First-principles data

compound, symmetry, system, functional, remark, result
uncovered (110) face of tungsten, -, "Br atom (bonded to Hf, and to W of the surface; one of 2 alike) of intact adsorbed HfBr4, areal coverage of 0.88 per square nanometer", PBEsol ΔSCF on r2SCAN+rVV10 geometries, "not checked against measurements; at best metastable, as a reacted form is lower", "chemical shift of the bromine 3d5/2 binding energy relative to bromine bonded to hafnium in HfBr4 vapour, corrected by adding the work function of the adsorbate-free surface -1.99 eV"
gas-phase abstraction WH2Cp2 + Cl → WHCp2 + HCl, -, -, r2SCAN-D4//ωB97X-D3(BJ), the same calculation in ωB97M-V missed its lab check on transition metals' reaction enthalpies; strong spin-orbit coupling is left out, ΔH_rxn at 298 K -127.1 kJ/mol
nonpolar orthorhombic Pbcn HfO2 co-doped with 3.12 cat.% Al and 3.12 cat.% Sc and charge-compensated by vacancies on 1.56% of the oxygen sites, -, "0 GPa, Hf30AlScO63 quasirandom supercell, single configuration", r2SCAN+rVV10, not checked against measurements, energy referenced to the polar Pca21 structure 63.6 meV per formula unit
zinc-blende AlAs, F-43m, interstitial Si, r2SCAN with HSE06 band edges, a lower state may be missing; a charge may not be stable; such peaks were too low in GaN, peak emission energy Eem for hole capture at charge +1 (if radiative) 0.89 eV
Ir(111) with one atom added on the surface, -, "reaction Ir(hfac)* → Ir(hfac)(g) at the added Ir atom (originally bonded to 3 Ir), simulation cell with a 1.59 nm² cross-section parallel to the surface", RPBE//r2SCAN+rVV10, not checked against measurements, E_des of the etch product 4.08 eV
HfCl2(OSiH3)⁻ formation by gas-phase elimination of atomic Cl from HfCl3(OSiH3)⁻, -, -, ωB97M-V//ωB97X-D3(BJ), not checked against measurements, ΔE_diss(0 K) 4.98 eV
Zn at the Σ11 (332)[1-10] symmetric tilt grain boundary in bcc Mo, -, "substituting on the most open Mo site, one solute atom per 0.93 nm²", DFT-r2SCAN, this method missed its lab check, segregation energy from substitutional solution in bulk molybdenum (negative when the solute is bound) -0.19 eV
the reaction CHCHCCHCH* → CHCHCCH* + CH* on Co/Si-terminated CoSi2(110), -, -, harmonic transition-state theory on optB88-vdW//rev-vdW-DF2, the same calculation in rev-vdW-DF2 missed its lab check on barriers, "log10 of the forward rate coefficient in s⁻¹ at 200 °C -5.2; log10 of the forward rate coefficient in s⁻¹ at 300 °C -2.0; log10 of the forward rate coefficient in s⁻¹ at 400 °C 0.2; log10 of the reverse rate coefficient in s⁻¹ per surface site at 300 °C, for unit coverages of the reacting species 4.7"
MoB-type tungsten monoboride, -, crystal structure from r2SCAN, LAK, -, Sharvin conductance per unit area through the (001) plane 0.561 ×10¹⁵ S/m²; Sharvin conductance per unit area through the (100) plane 0.789 ×10¹⁵ S/m²; Sharvin conductance per unit area through the (110) plane 0.761 ×10¹⁵ S/m²; Sharvin conductance per unit area through the (101) plane 0.784 ×10¹⁵ S/m²; Sharvin conductance per unit area through the (111) plane 0.759 ×10¹⁵ S/m²
hydroxylated α-cristobalite SiO2(101) with 4.9 single silanols per nm², -, "reaction O-SiH2(NEt2)* → O-SiH2(NHEt)* + CH2=CH2 (alkene elimination; following O-H* + SiH2(NEt2)2 → O-SiH2(NEt2)* + HNEt2; the grafted Si is bonded to one O of the surface), cell cross-section 1.63 nm² parallel to the surface", r2SCAN+rVV10, not checked against measurements, "reaction energy including product desorption 0.89 eV; reaction energy to the adsorbed products, before desorption 0.92 eV; product desorption energy -0.03 eV"
gas-phase reaction Ga(NEt2) → GaH + EtN=CHMe, -, -, ωB97M-V//PBE0-D3(BJ), not checked against measurements; the saddle lies below the separated products, enthalpy of activation at 298 K (one step) 131.8 kJ/mol; Gibbs activation energy of the one-step reaction at 298 K and 1 bar 128 kJ/mol; Gibbs activation energy of the one-step reaction at 500 K and 1 bar 126 kJ/mol; Gibbs activation energy of the one-step reaction at 700 K and 1 bar 123 kJ/mol
gaseous TiF4(AsH3), -, name: (arsine)tetrafluorotitanium, r2SCAN-D4//ωB97X-D3(BJ), not checked against measurements, ionization energy without geometry relaxation 10.87 eV; AIE (cation is a loosely bound fragment complex) 9.48 eV; vertical electron affinity 0.46 eV; adiabatic electron affinity (EA_a) 1.20 eV; vertical detachment energy of the anion 2.19 eV
amorphous In-Ga-Zn-O (In:Ga:Zn = 4:1:1), -, "O atom (bonded to 3 In and 1 Zn; to 2 In and 1 Zn without the defect; 3.82 Å from the defect) at an O vacancy holding one H (charge -1; as H on metal; the missing O was bonded to 3 In and 1 Zn; nearest metals Zn at 1.6 Å, In at 2.1 Å, In at 2.2 Å, In at 3.6 Å and In at 3.7 Å)", LAK on r2SCAN geometries, "such values missed their lab check; a learned potential made the glass; it may ionize in a larger cell; metals trap two of the electrons, and in HSE06 such forms are almost never as stable as charge +1; includes a lasting rearrangement of the glass", ¹⁷O quadrupole coupling C_Q (eQV_zz/h) -2.04 MHz
the gas-phase reaction Si(CH3)3(NHSi(CH3)3) + SiF(OH)(OSiH3)2 → Si(CH3)3(OSiF(OSiH3)2) + Si(CH3)3(NH2), -, second reactant: a molecular model of a silanol beside a fluoride; surface modeled: silica, r2SCAN-D4//ωB97X-D3(BJ), not checked against measurements, ΔH_rxn at 298 K -61.6 kJ/mol
amorphous HfO2 with 6.7 F per nm², -, "ligand transfer F* + AlCl(CH3)2 → CH3* + AlFCl(CH3), which hands CH3 to a top Hf atom (originally bonded to 5 F and 1 O), 1.19 nm² cell", RPBE//r2SCAN+rVV10, "not checked against measurements; one patch of a glass that a learned potential made; the surface is metastable, as it has a lower form", "adsorption energy of the unreacted molecule (negative = exothermic) -0.65 eV; reaction energy from the separated reactants to the separated products 0.44 eV; reaction energy from the separated reactants to the adsorbed products, before desorption -0.15 eV; E_des of the gaseous product 0.59 eV"
gaseous C2H4, -, name: ethylene, CCSD(T)//ωB97X-D3(BJ), -, ionization energy without geometry relaxation 10.75 eV; ionization energy (adiabatic) 10.47 eV
"β-Si3N4(0001) with F and NH coverages of 6.0 and 6.0 nm⁻², respectively", -, "etch step (*N)SiF3 + CHF3(g) → *N(CHF2) + SiF4(g) (CHF3 breaking the last Si-N back bond; once the site has reacted with 2 HF), simulation cell with a 1.50 nm² cross-section parallel to the surface", r2SCAN+rVV10, -, "zero-point energy correction to the activation barrier, relative to the adsorbed state -0.05 eV; ΔZPE of the transition state relative to the separated reactants -0.03 eV; zero-point energy correction to the pre-reaction adsorption energy 0.02 eV; zero-point correction to ΔEr, non-interacting reactants to non-interacting products 0.00 eV"
non-crystalline InGaZnO4, -, "In atom (bonded to 6 O; 3.79 Å from the defect) at interstitial H (charge +1; as a hydroxyl; nearest metals In at 2.4 Å, In at 2.6 Å, Ga at 2.9 Å, In at 3.0 Å and Ga at 3.1 Å)", DFT-r2SCAN, "such values missed their lab check, which had only other elements; a learned potential made the glass", ¹¹⁵In quadrupolar coupling constant C_Q -63 MHz; η (EFG) 0.86
"P21/c ZrO2 with 6.25% of the cations replaced by Ba, charge-balanced by O vacancies at 3.12% site concentration", -, "polar-phase (111) in-plane lattice, ε∥ = +2%, this phase in its lowest-energy epitaxial orientation, single quasirandom Zr30Ba2O62 supercell", r2SCAN+rVV10, -, ρ 6.001 g/cm3; effective polar-mode frequency 327 cm⁻¹
pseudomorphic In0.5Ga0.5As/InP(001), -, P atom (bonded to 4 In at 2.55 to 2.56 Å; 8.2 Å into the InP from the interface) in a stack, HSE06 ΔSCF, atoms' shifts narrowly missed their lab check; one small model of the interface; the alloy is an ordered stand-in, P 2p BE shift (reference: mean peak position inside the InP) 0.00 eV
reaction PFCl2(g) + e⁻ → PFCl⁺(g) + Cl(g) + 2e⁻, -, -, PBE0-D3(BJ)//ωB97X-D3(BJ), not checked against measurements, 0 K thermochemical threshold energy 12.27 eV
"anatase TiO2(101), initially without adsorbates, modified by swapping 5.2 O per square nanometre for 2 Br apiece", -, simulation cell with a 1.16 nm² cross-section parallel to the surface, rev-vdW-DF2//r2SCAN+rVV10, "a rebuilt layer, which a real surface needn't reach", "shift of the vacuum level from the unmodified surface, relative to the potential deep in the slab 0.93 eV"
"P21/c Hf0.5Zr0.5O2 with 18.8% of the cations replaced by Ga, charge-balanced by O vacancies at 4.69% site concentration", -, "0 GPa, Hf13Zr13Ga6O61 quasirandom supercell, single configuration", HSE06 on r2SCAN+rVV10 geometries, not checked against measurements, theoretical electronic band gap (counting any defect levels) 5.35 eV
Ru(EtCp)2 adsorbed on Ru(10-15), -, -, detailed balance with unit sticking on rev-vdW-DF2, this method missed its lab check on binding energies, log10(k_des/s⁻¹) at 200 °C -16.8; log10(k_des/s⁻¹) at 300 °C -10.9; log10(k_des/s⁻¹) at 400 °C -6.7